{"compound": "Al(CH3)3_ad on the Al3Sc(111) facet terminated by both Al and Sc and already bearing Br adatoms at an areal density of 7.7 nm⁻²", "system": "slab cell with a surface area of 1.16 nm²", "method": "rev-vdW-DF2", "Al–C bond distance in the adsorbate [Å]": 1.97}